Simulation summary

Crystal  Space group  Theory  Bulk modulus B [GPa]
tetragonal Rh3 Sc2 Y1  P4/mmm  PBEsol  141
La8AgAuAl2  I4/mmm  PET-OMat-S (machine-learned potential)  26
trigonal Ba1 O6 Sn1 W1  P312  MACE-MPA-0 (machine-learned potential)  81
cubic Cd1 Cl6 Rb2 Sr1  Fm-3m  PBEsol+D3(BJ)  31
orthorhombic Hf1 N4 Ta1 Ti2  Pmmm  PET-MAD-S 1.6 (machine-learned potential)  252
tetragonal In1 Lu1 O1 Se2  P4/nmm  HSE06  80
Au3AgNi2  P4/mmm  EAM (force field)  140
tetragonal Ag1 Bi1 Li2 S4  I-42m  MACE-MPA-0 (machine-learned potential)  33
orthorhombic Ag2 Au1 Cd5  Immm  PBEsol  93
monoclinic C1 N5 Y4 Zr2  C2/m  PET-OMat-S (machine-learned potential)  170
Sc2N  P-3m1  SevenNet-l3i5 (machine-learned potential)  110
trigonal C1 Hf1 In1 V1  P-3m1  PBEsol  144